{"formula": "orthorhombic PdPtZnPb", "sg": "Cmcm", "xc": "DFT (r2SCAN)", "magnetic moment per atom [μ_B/atom]": 0.00}
{"formula": "triclinic Al₁₆Hf₇PO₃₉N", "sg": "P1", "xc": "r²SCAN0", "magnetic moment per atom [μ_B/atom]": 0.00}